formula & space group & case & theory & remark & volume [Å³ per atom] \\
\hline
TiMoN & P4/nmm & - & r2SCAN+D3(BJ) & - & 11.7 \\
CuAlTe$_{2}$ (copper aluminium ditelluride) & I$\bar{4}$2d, #122 & (001) in-plane biaxial strain of -0.8% & PBEsol & - & 26.7 \\
Al1 As1 Ga2 Sb2 & I$\bar{4}$m2, #119 & -3% strain applied along the [110] axis & mBEEF & - & 21.1 \\
VCu intermetallic & P4/nmm, #129 & under 16 GPa pressure & r2SCAN & - & 11.6 \\
As1 Ga1 In2 P2 & Cm, #8 & - & PET-OMat-S (machine-learned potential) & - & 23.6 \\
Pb$_{7}$Sn$_{3}$ intermetallic & C2/m, #12 & - & PBEsol & - & 29.0 \\
ordered Sn$_{0.5}$Ge$_{0.5}$S$_{0.5}$Se$_{0.5}$ & Pmmn, #59 & - & LDA & - & 22.2 \\
ordered CdS$_{0.25}$Te$_{0.75}$ & Pmn2$_{1}$, #31 & - & optPBE-vdW & - & 33.8 \\
Ta$_{7}$Pt intermetallic & I4/mmm, #139 & -0.5% strain applied along the [100] axis & PBEsol & - & 17.2 \\
Li2InBS4 & I-4 & - & PET-OMat-S (machine-learned potential) & - & 19.1 \\
MgMnO2 & P4/mmm & - & PBEsol & not the ground state & 9.9 \\
HfZn3 & P63/mmc & - & MACE-MPA-0 (machine-learned potential) & - & 16.0 \\